idealized high-cristobalite gallium(III) phosphate by PBE -> magnetization M 0.00 Bohr magnetons per atom
BeRbP (Pnma, #62) by r2SCAN+rVV10 -> magnetization M 0.00 Bohr magnetons per atom
Ca3Mn5O12 (R3) by r2SCAN (remark: the magnetic order is undecided) -> magnetization M 0.05 Bohr magnetons per atom
ZrI3 (Pnnm) by r2SCAN+D4 -> magnetization M 0.00 Bohr magnetons per atom
Al₄Be₃O₉ (Cm, #8) by PBE -> magnetization M 0.00 Bohr magnetons per atom
ReNa₃O₅ (P3₁21, #152) by HSE06 -> magnetization M 0.00 Bohr magnetons per atom
ScCu₃S₃ (R3̄, #148) by r2SCAN+rVV10 -> magnetization M 0.00 Bohr magnetons per atom
Tl₂Na₅Cl₇ (Cmmm, #65) by r2SCAN -> magnetization M 0.00 Bohr magnetons per atom
WMn2B2 (I4/m) by r2SCAN -> magnetization M 0.91 Bohr magnetons per atom
Fe₄Mn₂Cs₃As₆ (Fmmm, #69) by r2SCAN -> magnetization M 0.00 Bohr magnetons per atom
V₃S₄ (trivanadium tetrasulfide) (C2/m, #12) by r2SCAN+rVV10 -> magnetization M 0.00 Bohr magnetons per atom
PtRaO₃ (Pnma, #62) by r2SCAN -> magnetization M 0.00 Bohr magnetons per atom
Ag₂CsF₇ (Pmc2₁, #26) by r2SCAN -> magnetization M 0.00 Bohr magnetons per atom
MnLi₂N₂H₂ (Ibam, #72) by r2SCAN -> magnetization M 0.00 Bohr magnetons per atom
IrHfGe (Pnma, #62) by PBE -> magnetization M 0.00 Bohr magnetons per atom
Be₂YEu₂Si₄ (Cmmm, #65) by r2SCAN -> magnetization M 1.59 Bohr magnetons per atom
tetragonal CsPb2Br5 (I4/mcm) by PBE -> magnetization M 0.00 Bohr magnetons per atom
tetragonal barium dioxide (I4/mmm, #139) by HSE06 -> magnetization M 0.00 Bohr magnetons per atom
Al₂RaSe₄ (C2, #5) by HSEsol -> magnetization M 0.00 Bohr magnetons per atom
PbZnLi₂ (F4̄3m, #216) by r2SCAN -> magnetization M 0.00 Bohr magnetons per atom
Au₄GdLi₂ (I4/mmm, #139) by r2SCAN -> magnetization M 1.06 Bohr magnetons per atom
OsMn₄ (I4/m, #87) by r2SCAN -> magnetization M 0.00 Bohr magnetons per atom
Ba₂NO₆H₃ (P6̄2m, #189) by HSE06 -> magnetization M 0.00 Bohr magnetons per atom
GdLiCs₂Cl₆ (Fm3̄m, #225) by r2SCAN+rVV10 (remark: the magnetic order is undecided) -> magnetization M 0.70 Bohr magnetons per atom
Ga₂IrRh (Fm3̄m, #225) by r2SCAN -> magnetization M 0.00 Bohr magnetons per atom
USeS (Pnma, #62) by PBE -> magnetization M 0.67 Bohr magnetons per atom [measured: saturation moment per atom 0.333 μB (PbCl2 type)]
AlLuCaO₄ (Aem2, #39) by r2SCAN -> magnetization M 0.00 Bohr magnetons per atom
Y2Co3Al (R-3m) by r2SCAN -> magnetization M 0.67 Bohr magnetons per atom
Ni₂WTaB₂ (P2₁/m, #11) by PBE -> magnetization M 0.00 Bohr magnetons per atom
SnS (Cmmm) by PBE -> magnetization M 0.00 Bohr magnetons per atom
BOF (boron fluoride oxide) (I4₁, #80) by r2SCAN0 -> magnetization M 0.00 Bohr magnetons per atom
SnSO₄ (tin(II) sulfate) (P2₁/m, #11) by r2SCAN+rVV10 -> magnetization M 0.00 Bohr magnetons per atom